First-principles data

At the r²SCAN on HSE06 geometries level, the complex formed by a magnesium atom occupying a silicon lattice site and an oxygen vacancy defect (MgSi–VO) in alpha-quartz SiO<sub>2</sub> (charge -1, spin 1/2, about C1 symmetry, nucleus: O with 1 Si at 1.56 Å and 1 Mg at 1.85 Å, 3.99 Å from the atom with the most spin) shows a ¹⁷O NQCC of -2.58 MHz and a N↑ − N↓ in the atom's Voronoi cell of 0.013 electrons.

According to r²SCAN on HSE06 geometries, the complex formed by a carbon atom occupying an oxygen lattice site and a silicon atom occupying a hafnium lattice site (CO–SiHf) in monoclinic HfO<sub>2</sub> in P2<sub>1</sub>/c (charge +1, spin 1/2, on the O site with 4 Hf at a mean 2.20 Å, about C1 symmetry, nucleus: O with 1 C at 1.44 Å and 3 Hf at 2.12 to 2.37 Å, 1.44 Å from the atom with the most spin) (remark: this charge is never the stable one) has a ¹⁷O NQCC of -7.33 MHz and a N↑ − N↓ in the atom's Voronoi cell of 0.109 electrons.